* Sc2Ir2O7 [Fd-3m], neutral O interstitial, 44-atom cell: vdW-DF3-opt1 mean density of states in a window of roughly ±0.4 eV centred on EF 0.380 states/eV per atom
* Ga2Ge2O7 [P21/c, #14]: r²SCAN+D3(BJ)-ATM (remark: doubtful) orientationally averaged effective hole mass (harmonic average) 2.159 mₑ
* RuPt4NiGe4 [Amm2], neutral Ge vacancy (next to 6 Pt and 1 Ru), 30-atom cell: DFT-HSE06 mean density of states in a window of roughly ±0.4 eV centred on EF 0.354 states/eV per atom
* HgTe [P3221]: B3LYP (remark: doubtful: it relaxed to a cell whose proportions differ from the given one's by over 8%) calculated largest Eg near the Fermi energy 2.627 eV, calculated ε(lowest unoccupied) − ε(highest occupied) 2.627 eV [measured: HgTe (zincblende, F-43m): band gap 0.0 eV (298 K, zero-gap, direct)]